First-principles data

MnSn4Te5 in I4, #79 was studied in PET-OMat-S (machine-learned potential) (remark: not the ground state), where its elastic constant C44 equals 8.66 GPa, its Poisson's ratio (Hill average) equals 0.281, its longitudinal speed of sound in a polycrystal equals 3.010 km/s, its transverse speed of sound in a polycrystal equals 1.661 km/s and its elastic Debye temperature equals 174.4 K.
Ca3Sn in P63/m, #176 was studied in PET-OMat-S (machine-learned potential), where its elastic constant C44 equals 21.31 GPa, its Poisson's ratio (Hill average) equals 0.219, its longitudinal speed of sound in a polycrystal equals 3.695 km/s, its transverse speed of sound in a polycrystal equals 2.216 km/s and its elastic Debye temperature equals 229.5 K.
Within PET-OMAD-S (machine-learned potential), Ir3Zn in I4/mmm, #139 is found to have an elastic constant C44 of 206.0 GPa, a Poisson's ratio (Hill average) of 0.288, a longitudinal speed of sound in a polycrystal of 5.204 km/s, a transverse speed of sound in a polycrystal of 2.839 km/s and an elastic Debye temperature of 393.0 K.
ordered Li0.5Na0.5PbBr3 in R3, #146 was studied in PET-OMat-S+D3(BJ) (machine-learned potential), where its elastic constant C44 equals 9.24 GPa, its highest zone-centre vibration of the computed cell equals 211.2 cm⁻¹, its Poisson's ratio (Hill average) equals 0.347, its longitudinal speed of sound in a polycrystal equals 2.457 km/s, its transverse speed of sound in a polycrystal equals 1.188 km/s and its elastic Debye temperature equals 127.1 K.
Within MACE-MPA-0 (machine-learned potential), Sc3Pt2Ag3 in P-62m, #189 is found to have an elastic constant C44 of 34.54 GPa, a Poisson's ratio (Hill average) of 0.311, a longitudinal speed of sound in a polycrystal of 3.721 km/s, a transverse speed of sound in a polycrystal of 1.947 km/s and an elastic Debye temperature of 241.2 K.
Pd2NiTe6 in P-31m, #162 was studied in PBEsol, where its elastic constant C44 equals 27.10 GPa, its Poisson's ratio (Hill average) equals 0.303, its longitudinal speed of sound in a polycrystal equals 3.567 km/s, its transverse speed of sound in a polycrystal equals 1.895 km/s and its elastic Debye temperature equals 220.7 K.
Ta2MoZn2 in P4/mbm, #127 was studied in PET-OMAD-S (machine-learned potential), where its elastic constant C44 equals 123.4 GPa, its highest zone-centre vibration of the computed cell equals 325.6 cm⁻¹, its Poisson's ratio (Hill average) equals 0.335, its longitudinal speed of sound in a polycrystal equals 4.826 km/s, its transverse speed of sound in a polycrystal equals 2.406 km/s and its elastic Debye temperature equals 323.7 K.
Within MACE-MPA-0 (machine-learned potential), BaAg2Al2 in I4/mmm is found to have an elastic constant C44 of 26.35 GPa, a Poisson's ratio (Hill average) of 0.298, a longitudinal speed of sound in a polycrystal of 3.323 km/s, a transverse speed of sound in a polycrystal of 1.782 km/s and an elastic Debye temperature of 204.9 K.